{"compound": "CoAl2", "space_group": "I4/mmm", "method": "r²SCAN", "elastic constant C13 [GPa]": 121.4, "elastic constant C33 [GPa]": 223.7, "elastic constant C44 [GPa]": 158.6, "Poisson's ratio νH in the Hill approximation": 0.307}
{"compound": "La2NiS4", "space_group": "I4/mmm", "method": "GGA-PBE", "elastic constant C13 [GPa]": 38.32, "elastic constant C33 [GPa]": 106.8, "elastic constant C44 [GPa]": 18.89, "largest atomic spin magnetic moment [μ_B]": 0.703}
{"compound": "Ga2AlPAs2", "space_group": "P3m1", "method": "GGA-PBEsol", "elastic constant C13 [GPa]": 36.93, "elastic constant C33 [GPa]": 151.3, "elastic constant C44 [GPa]": 38.99}
{"compound": "MgZn4S5", "space_group": "R3m", "method": "GGA-PBE", "elastic constant C13 [GPa]": 48.88, "elastic constant C33 [GPa]": 131.9, "elastic constant C44 [GPa]": 23.37}
{"compound": "ordered In0.5Ga0.5AlO3", "space_group": "R3", "method": "GGA-PBE", "elastic constant C13 [GPa]": 96.86, "elastic constant C33 [GPa]": 306.2, "elastic constant C44 [GPa]": 88.72}
{"compound": "MgPbSeTe", "space_group": "R3m", "method": "LDA", "elastic constant C13 [GPa]": 41.92, "elastic constant C33 [GPa]": 85.21, "elastic constant C44 [GPa]": 38.52, "Poisson's ratio νH in the Hill approximation": 0.278, "speed of sound (longitudinal, polycrystalline) [km/s]": 3.731, "vt (polycrystal) [km/s]": 2.069}
{"compound": "ordered Ta0.5Nb0.5N", "space_group": "P-6m2", "method": "GGA-PBEsol", "elastic constant C13 [GPa]": 188.7, "elastic constant C33 [GPa]": 666.6, "elastic constant C44 [GPa]": 220.1}
{"compound": "Ba2FeTaO6", "space_group": "P4/mmm", "method": "GGA-PBEsol", "elastic constant C13 [GPa]": 90.03, "elastic constant C33 [GPa]": 176.3, "elastic constant C44 [GPa]": 95.88, "largest atomic spin magnetic moment [μ_B]": 3.363}
{"compound": "Li2NbBiO6", "space_group": "R-3", "method": "GGA-PBEsol", "elastic constant C13 [GPa]": 92.95, "elastic constant C33 [GPa]": 207.2, "elastic constant C44 [GPa]": 90.54, "Poisson's ratio νH in the Hill approximation": 0.247, "speed of sound (longitudinal, polycrystalline) [km/s]": 6.149, "vt (polycrystal) [km/s]": 3.564}
{"compound": "ordered Mg0.5Hg0.25Zn0.25Te", "space_group": "R3m", "method": "GGA-PBE", "elastic constant C13 [GPa]": 23.04, "elastic constant C33 [GPa]": 63.71, "elastic constant C44 [GPa]": 12.05}
{"compound": "Al5PAs4", "space_group": "R3m", "method": "GGA-PBE", "elastic constant C13 [GPa]": 34.80, "elastic constant C33 [GPa]": 141.0, "elastic constant C44 [GPa]": 36.38, "Poisson's ratio νH in the Hill approximation": 0.255, "empirically estimated Vickers hardness [GPa]": 6.217, "speed of sound (longitudinal, polycrystalline) [km/s]": 6.097}
{"compound": "MgIn2TiN4", "space_group": "P-6m2", "method": "GGA-PBEsol", "elastic constant C13 [GPa]": 92.35, "elastic constant C33 [GPa]": 192.7, "elastic constant C44 [GPa]": 82.94, "Poisson's ratio νH in the Hill approximation": 0.351, "speed of sound (longitudinal, polycrystalline) [km/s]": 6.236, "vt (polycrystal) [km/s]": 2.988}